Calculated properties

r2SCAN+U gives CsFeCr2O8 (space group C2/m) an electron band mass of 3.00 m_e.
r2SCAN gives MgZr4Rh5 (space group P4/mmm) a bulk modulus B of 156 GPa.
r2SCAN+rVV10 predicts that BaCuSb (space group I41md) has a ⟨V_Bader⟩(Ba) of 27.7 Å³, a ⟨V_Bader⟩(Cu) of 21.0 Å³ and a ⟨V_Bader⟩(Sb) of 36.7 Å³.
r2SCAN+U shifted to the HSE06 gap gives Tl2CuUBr8 (space group P2/m) a long-wavelength refractive index of 2.25, an ε∞ of 5.08, a RI at 589 nm of 1.82, a long-wavelength birefringence of 0.782, a refractive-index anisotropy at 589 nm of 0.854 and a direct absorption onset at α = 1 μm⁻¹ of 1.33 eV.
r2SCAN+rVV10 shifted to the HSE06 gap predicts that InSn(BF4)F2 (space group C2) has a refractive index at 589 nm for light polarized almost perpendicular to the bc plane of 1.63, a refractive index nb at 589 nm of 1.68 and a n at 589 nm along the indicatrix axis 7° from the crystallographic c axis of 1.71.
r2SCAN+rVV10 gives P2Te4O13 (space group P21/c) an elastic stiffness C46 of -5.9 GPa.
r2SCAN predicts that YMgPdCu (space group F-43m) has a bare conduction-electron plasma energy Ep of 6.15 eV, an energy of the lowest-lying plasmon of 12.26 eV, a Q_LSP (−ε′/ε″) at 633 nm of 2.1, a solar absorptance of an opaque sample of 27 %, a light transmittance τv of a 10 nm layer of 60 % and a mean interband ε″ (800–2500 nm) of 29.
r2SCAN gives LuRhO3 (space group Pnma) a hole effective mass along the a axis of 2.7 m_e, a b-axis hole mass mh,b of 3.4 m_e and a hole eff. mass (c direction) of 3.6 m_e.